First-principles data

Crystal & Theory & Remark & Result \\
\hline
Fm-3m NaCl(100) on Fm-3m K2Pt(110), fit 3 & r²SCAN+rVV10 with HSE06 band edges & - & valence band offset of NaCl with respect to K2Pt -3.58 eV; conduction band offset of NaCl with respect to K2Pt 1.28 eV \\
tetragonal BaO2 (001) with a tetragonal BaMoO4 (001) overlayer & r²SCAN+rVV10 with HSE06 band edges & - & valence band offset of BaMoO4 with respect to BaO2 -1.81 eV; conduction band offset of BaMoO4 with respect to BaO2 -0.142 eV \\
cubic NaBr (100) with a cubic AlAs (110) overlayer & r²SCAN+rVV10 with HSE06 band edges & - & valence band offset of AlAs with respect to NaBr 1.94 eV; conduction band offset of AlAs with respect to NaBr -1.42 eV \\
cubic InP (110) with a hexagonal PrBr3 (10-10) overlayer & r²SCAN+rVV10 with HSE06 band edges & 4f levels left out & valence band offset of PrBr3 with respect to InP -2.14 eV; conduction band offset of PrBr3 with respect to InP 0.787 eV \\
hexagonal BaNiO3 (10-10) with a hexagonal WSe2 (0001) overlayer & r²SCAN+rVV10 with HSE06 band edges & - & valence band offset of WSe2 with respect to BaNiO3 0.682 eV; conduction band offset of WSe2 with respect to BaNiO3 -1.10 eV \\
R-3c InBO3(10-11) on P42/mnm MgTa2O6(101) & r²SCAN+rVV10 with HSE06 band edges & - & valence band offset of InBO3 with respect to MgTa2O6 -0.447 eV; conduction band offset of InBO3 with respect to MgTa2O6 -0.131 eV \\
orthorhombic K2PtS2 (001) with a cubic ZrO2 (110) overlayer & r²SCAN+rVV10 with HSE06 band edges & - & valence band offset of ZrO2 with respect to K2PtS2 -2.13 eV; conduction band offset of ZrO2 with respect to K2PtS2 0.466 eV \\
cubic Ge (111) with a hexagonal InGaO3 (0001) overlayer, fit 2 & r²SCAN+rVV10 with HSE06 band edges & - & valence band offset of InGaO3 with respect to Ge -3.39 eV; conduction band offset of InGaO3 with respect to Ge -0.765 eV \\
cubic ZrO2 (111) with a trigonal CaMg2As2 (0001) overlayer & r²SCAN+rVV10 with HSE06 band edges & - & valence band offset of CaMg2As2 with respect to ZrO2 4.59 eV; conduction band offset of CaMg2As2 with respect to ZrO2 1.44 eV \\
cubic ZrO2 (110) with a cubic BeSe (110) overlayer, fit 3 & r²SCAN+rVV10 with HSE06 band edges & - & valence band offset of BeSe with respect to ZrO2 3.32 eV; conduction band offset of BeSe with respect to ZrO2 1.66 eV \\
monoclinic Nb2O5 (100) with an orthorhombic BaI2 (101) overlayer & r²SCAN+rVV10 with HSE06 band edges & - & valence band offset of BaI2 with respect to Nb2O5 2.63 eV; conduction band offset of BaI2 with respect to Nb2O5 2.42 eV \\
P-3m1 La2O2S(01-11) on P21/c La2SiO5(10-1) & r²SCAN+rVV10 with HSE06 band edges & - & valence band offset of La2O2S with respect to La2SiO5 1.04 eV; conduction band offset of La2O2S with respect to La2SiO5 -1.12 eV \\
hexagonal CuScO2 (11-20) with a tetragonal AlInAs2 (001) [zincblende (100)] overlayer & r²SCAN+rVV10 with HSE06 band edges & - & valence band offset of AlInAs2 with respect to CuScO2 1.56 eV; conduction band offset of AlInAs2 with respect to CuScO2 -0.693 eV \\
I-42d CuInSe2(101) on Imma SiB3(010) & r²SCAN+rVV10 with HSE06 band edges & - & valence band offset of CuInSe2 with respect to SiB3 0.304 eV; conduction band offset of CuInSe2 with respect to SiB3 -1.14 eV \\
tetragonal SnO2 (100) with a tetragonal Pb2ZrTiO6 (100) [perovskite (110)] overlayer & r²SCAN+rVV10 with HSE06 band edges & - & valence band offset of Pb2ZrTiO6 with respect to SnO2 0.925 eV \\
tetragonal CuInSe2 (110) with a tetragonal LaCuOS (102) overlayer & r²SCAN+rVV10 with HSE06 band edges & - & valence band offset of LaCuOS with respect to CuInSe2 -0.145 eV; conduction band offset of LaCuOS with respect to CuInSe2 1.97 eV \\
Pnnm CaCl2(010) on Pm-3m BaSnO3(100) & r²SCAN+rVV10 with HSE06 band edges & - & valence band offset of CaCl2 with respect to BaSnO3 0.171 eV; conduction band offset of CaCl2 with respect to BaSnO3 4.63 eV \\
P21/c Ag2SiS3(001) on Fm-3m CdO(100) & r²SCAN+rVV10 with HSE06 band edges & - & valence band offset of Ag2SiS3 with respect to CdO -0.118 eV; conduction band offset of Ag2SiS3 with respect to CdO 1.51 eV \\
rhombohedral Ba3W2O9 (11-20) with a cubic CaO (100) overlayer & r²SCAN+rVV10 with HSE06 band edges & - & valence band offset of CaO with respect to Ba3W2O9 0.985 eV; conduction band offset of CaO with respect to Ba3W2O9 1.37 eV \\
cubic K2SiF6 (111) with a monoclinic In2Ge2O7 (110) overlayer & r²SCAN+rVV10 with HSE06 band edges & - & valence band offset of In2Ge2O7 with respect to K2SiF6 1.64 eV; conduction band offset of In2Ge2O7 with respect to K2SiF6 -4.69 eV \\
trigonal CaSb2O6 (10-12) with a tetragonal Cu2WS4 (001) overlayer & r²SCAN+rVV10 with HSE06 band edges & - & valence band offset of Cu2WS4 with respect to CaSb2O6 1.75 eV; conduction band offset of Cu2WS4 with respect to CaSb2O6 -0.754 eV \\
cubic GaSb (111)A with a trigonal CaI2 (0001) overlayer & r²SCAN+rVV10 with HSE06 band edges & - & valence band offset of CaI2 with respect to GaSb -2.24 eV; conduction band offset of CaI2 with respect to GaSb 1.43 eV \\
cubic SnTe (100) with a tetragonal MgH2 (100) overlayer & r²SCAN+rVV10 with HSE06 band edges & - & valence band offset of MgH2 with respect to SnTe -3.22 eV; conduction band offset of MgH2 with respect to SnTe 1.41 eV \\
cubic Ge (100) with a rhombohedral RbLaS2 (10-14) overlayer & r²SCAN+rVV10 with HSE06 band edges & - & valence band offset of RbLaS2 with respect to Ge -2.56 eV; conduction band offset of RbLaS2 with respect to Ge 0.202 eV \\